Formula  Space group  Case  Theory  Remark  Result
amorphous indium-gallium oxide (1:5 In:Ga)  -  In atom (bonded to 6 O at 2.11 to 2.23 Å), defect-free, quenched sample 3  DFT (r2SCAN)  such values missed their lab check, which had only other elements; a learned potential made the glass  quadrupole coupling constant C_Q of ¹¹⁵In -71 MHz; quadrupole asymmetry parameter η 0.79
amorphous indium-zinc oxide (1:5 In:Zn)  -  O atom (bonded to 2 In and 2 Zn; 3.60 Å from the defect) at an O vacancy (charge +2; the missing O was bonded to 1 In and 3 Zn; nearest metals Zn at 2.4 Å, Zn at 2.5 Å, Zn at 2.7 Å, Zn at 3.1 Å and In at 3.1 Å)  DFT (r2SCAN)  not checked against measurements; a learned potential made the glass; includes a lasting rearrangement of the glass; without the cell's charged background, about 0.2 eV higher per unit of positive charge; with the core hole its sign may differ  O 1s binding energy shift without final-state effects, relative to the O average in the defect-free film 0.33 eV; initial-state contribution to the O 1s binding energy shift, referenced to the same atom with no defect present 0.21 eV
near-interface C vacancy, SiO2 on the polar faces of 4H SiC, model no. 3  -  3.2 Å into the 4H-SiC from interface 2, the C face, (000-1), of 4H-SiC against SiO2, at a site bonded to 4 Si  TASK  one site in one model; a metastable level in HSE06; the carrier is trapped on other atoms nearby; involves a charge that breaks a bond of the interface's own; the same calculation in HSE06 missed its lab check  position of the -1/-2 charge transition level relative to the valence-band maximum of 4H-SiC 2.20 eV
ligand-exchange intermediate for YCl3(g) + AlH(CH3)2(g) → YHCl2(g) + Al(CH3)2Cl(g)  -  singlet, with both the old and the new bonds  ωB97M-V//ωB97X-D3(BJ)  not checked against measurements  enthalpy relative to the separated reactants at 298 K -152.1 kJ/mol
hydroxylated α-cristobalite SiO2(101) (single silanols, 4.9 OH/nm²)  -  band of the O-H stretch of hydrogen-bonded OH bonded to Si (mixed with the O-H stretch of hydrogen-bonded OH bonded to Hf and Si; one mode per cell) at the reacting site after the step O-HfI3* + H2O → O-HfI2(OH)* + HI (earlier: HfI4 binds at O-H and loses I as HI), 1.6 nm² cell  r²SCAN+rVV10  not checked against measurements; the product may have lower forms  IR intensity per cell with the field normal to the surface 150 km/mol
TiN(111)/orthorhombic Hf0.5Zr0.5O2/TiN(111) stack  -  Ti atom (bonded to 3 N at 2.09 to 2.13 Å and 2 O at 2.11 to 2.27 Å; bonded to the added O; in the electrode's outer plane that the polarization points towards) at interstitial O (1.4 Å outside the electrode's outer plane that the polarization points towards) in a stack  r²SCAN ΔSCF  atoms' shifts narrowly missed their lab check; one small model of the interface; the stack's own moments are left out  Ti 2p3/2 XPS peak position in binding energy (EF = 0, calibrated to one measured peak) 454.73 eV; EB(Ti 2p) − mean EB(Ti 2p, defect-free electrode interior) -0.39 eV
amorphous SrTiO3 network  -  reaction Ti-O + H2 → Ti-H + H-O of one molecule with one Ti-O bond, at one 1.84 Å bond picked for a low product, with the attacked Ti bonded to 5 O, and the leaving O to 1 Ti and 4 Sr at angles of 89°, 95°, 105° and 159° to the bond, at the transition state  r²SCAN+rVV10  a learned potential made the glass; other bonds change too; reducing the cations instead may be far more favourable; the attacked bond doesn't fully break  attacked-Ti Bader charge 2.24 e; Bader charge on the leaving O atom -1.29 e; QTAIM charge of the molecule's attacking H atom -0.43 e; Bader charge of the transferred hydrogen 0.29 e
Ir  Fm-3m, no. 225  off-center F_Ir paired with off-center O_Ir, 108-site supercell, 2.22 Å apart, on lattice sites 2.72 Å apart, sharing no host neighbours, F beside 3 Ir, O beside 2 Ir  RPBE on rescaled r²SCAN geometries  the same calculation in r2SCAN missed its lab check on indium's pairs in Cu and Ag; may include binding to the vacancies beside the guests; the interaction reaches far, so further shells and periodic images may matter  binding energy Eb (positive values indicate an attractive interaction) 0.620 eV